Al<sub>3</sub>VZr<sub>2</sub> (#166), FM | HSE06 | magnetization M: 0.30 μB/atom
Au<sub>3</sub>Cr (#221), 120° spin spiral | HSE06 | magnetization M: 0.00 μB/atom
Pd<sub>2</sub>PtFeMn<sub>2</sub> (#99) | PBEsol (remark: not the ground state) | magnetization M: 1.99 μB/atom
BeMnSe<sub>2</sub> (#115), ferromagnetic alignment | HSE06 | magnetization M: 1.25 μB/atom
CuAu-I-type MnPt, +1.5% axial strain in the [100] direction | PBEsol+SOC | magnetization M: 0.00 μB/atom
lanthanum ferrite (#167), ferromagnetic alignment | PBEsol | magnetization M: 0.59 μB/atom [experiment: LaFeO3 (orthorhombic perovskite, Pnma): saturation moment per atom 0.0088 μB (single crystal, in a saturating field, weak ferromagnetic moment of canted antiferromagnet)]
CoPdFe6Pt2Ni6 (Cm) | r2SCAN | magnetization M: 1.58 μB/atom
Sn<sub>3</sub>Np (#221), (001) in-plane biaxial strain of +4.5% | HISS | magnetization M: 0.00 μB/atom
Co<sub>10</sub>VTa<sub>5</sub> (#71), (001) in-plane biaxial strain of -1.5% | PBEsol | magnetization M: 0.00 μB/atom
InPu<sub>2</sub>Si (#123) | LDA (remark: not the ground state) | magnetization M: 0.00 μB/atom
ZnNiCoO<sub>4</sub> (#74), under 10 GPa | r2SCAN | magnetization M: 0.14 μB/atom
TiIn<sub>2</sub>NaCl<sub>6</sub> (#148) | PBEsol | magnetization M: 0.10 μB/atom
Al<sub>7</sub>Co<sub>2</sub>Mn<sub>2</sub> (#12), (001) in-plane biaxial strain of +1% | PBEsol (remark: doubtful: this method may have relaxed the cell to another structure than the given one) | magnetization M: 0.03 μB/atom
D023 Pd<sub>3</sub>Mn, (001) in-plane biaxial strain of -3% | r2SCAN | magnetization M: 1.21 μB/atom
Cu<sub>5</sub>MnP (#123) | HSE06 | magnetization M: 0.69 μB/atom
TiCo4Ge3 (I4/mmm) | mBEEF | magnetization M: 0.47 μB/atom
fcc iron (#225) | MS2 (remark: doubtful: the cell isn't fully relaxed) | magnetization M: 2.05 μB/atom [experiment: Fe (fcc, Fm-3m): saturation moment per atom 2.5 μB (film, metastable fcc, epitaxial, high-spin, lattice constant 3.65 A)]
Co<sub>3</sub>Mn<sub>2</sub>Ge (#164), under 6 GPa | r2SCAN | magnetization M: 1.50 μB/atom
lithium nitridoferrate(II) (#71) | vdW-DF2 (remark: doubtful: this method may have relaxed the cell to another structure than the given one) | magnetization M: 0.23 μB/atom
V<sub>2</sub>Er (#191) | PBEsol | magnetization M: 0.87 μB/atom
vanadium(III) fluoride (#221), +−+− spin arrangement | PBEsol | magnetization M: 0.00 μB/atom
Pt<sub>2</sub>MnSc (#123), (001) in-plane biaxial strain of -2.4% | PBEsol+SOC | magnetization M: 0.95 μB/atom
MgCoRuZr (#216), constrained to the ZrRuCoAl lattice | PBEsol | magnetization M: 0.00 μB/atom
Co<sub>7</sub>Cr (#187) | r2SCAN (remark: doubtful) | magnetization M: 1.01 μB/atom